Task: estimate the r²SCAN result for Sc2ZrTiN4 (space group I4/mmm).
Answer: density ρ 5.36 g/cm3, ΔE vs. competing phases 38 meV per atom, cohesive energy 6.75 eV atom⁻¹ and DOS at the Fermi level 0.27 per eV per atom

Q: What does r²SCAN give for CaCu2O4 (space group I41/amd)?
A: The density ρ is 4.41 g/cm3, the ΔE vs. competing phases is 66 meV per atom and the cohesive energy is 4.47 eV atom⁻¹.

Q: What does r²SCAN give for tetragonal Ni₂NaSi₂ (space group #139)?
A: The density ρ is 4.50 g/cm3, the ΔE vs. competing phases is 80 meV per atom, the cohesive energy is 4.24 eV atom⁻¹ and the DOS at the Fermi level is 0.50 per eV per atom.

Task: estimate the r²SCAN result for tetragonal MgAcSi (space group #139).
Answer: density ρ 5.74 g/cm3, cohesive energy 3.79 eV atom⁻¹ and DOS at the Fermi level 0.271 per eV per atom

Task: estimate the r²SCAN result for orthorhombic Rh₃Ti₆Y (space group #63).
Answer: density ρ 6.64 g/cm3, ΔE vs. competing phases 28 meV per atom, cohesive energy 5.43 eV atom⁻¹ and DOS at the Fermi level 0.77 per eV per atom

Task: estimate the r2SCAN+rVV10 result for ThSb2Te (space group Cmcm).
Answer: density ρ 8.13 g/cm3, ΔE vs. competing phases 58 meV per atom, cohesive energy 4.48 eV atom⁻¹ and DOS at the Fermi level 0.17 per eV per atom

Q: What does r2SCAN+rVV10 give for orthorhombic CrTeBr (space group #59)?
A: The density ρ is 5.44 g/cm3, the ΔE vs. competing phases is 27 meV per atom, the cohesive energy is 3.29 eV atom⁻¹ and the DOS at the Fermi level is 0.17 per eV per atom.

Q: What does r²SCAN give for wolframite indium orthotantalate (space group #13)?
A: The density ρ is 8.23 g/cm3, the ΔE vs. competing phases is -58 meV per atom and the cohesive energy is 6.25 eV atom⁻¹.

Q: What does r2SCAN+rVV10 give for BaMgSbF (space group P4/nmm)?
A: The density ρ is 4.90 g/cm3, the ΔE vs. competing phases is -33 meV per atom and the cohesive energy is 4.15 eV atom⁻¹.

Task: estimate the r²SCAN result for rock-salt strontia (space group #225).
Answer: density ρ 5.01 g/cm3, ΔE vs. competing phases -830 meV per atom and cohesive energy 5.29 eV atom⁻¹
Measurements on it find a density of 4.99 g/cm³ (cubic, single crystal, 300 K) and a cohesive energy of 240.9 kcal/mol (experimental atomization energy per formula unit).

Q: What does r²SCAN give for Sm2Bi4O9 (space group P21212)?
A: The density ρ is 8.16 g/cm3 and the ΔE vs. competing phases is 16 meV per atom.

Q: What does r2SCANh give for tetragonal PtSi₃₉ (space group #82)?
A: The density ρ is 2.68 g/cm3.

Q: What does r²SCAN give for Zn3(AsO4)2 (space group P-3)?
A: The density ρ is 4.68 g/cm3, the ΔE vs. competing phases is 35 meV per atom and the cohesive energy is 4.02 eV atom⁻¹.
As measured, Zn3(AsO4)2 (phase not stated) has a density of 4.913 g/cm³ (288 K).

Task: estimate the r2SCAN+rVV10 result for orthorhombic AlBa₂Ge (space group #59).
Answer: density ρ 4.49 g/cm3, cohesive energy 3.58 eV atom⁻¹ and DOS at the Fermi level 0.331 per eV per atom

Q: What does r²SCAN give for tetragonal HfBaN₂ (space group #129)?
A: The density ρ is 7.97 g/cm3, the ΔE vs. competing phases is -115 meV per atom and the cohesive energy is 6.07 eV atom⁻¹.

Task: estimate the r²SCAN result for monoclinic AgPtBa₂ (space group #11).
Answer: density ρ 7.31 g/cm3, ΔE vs. competing phases 25 meV per atom, cohesive energy 3.73 eV atom⁻¹ and DOS at the Fermi level 0.60 per eV per atom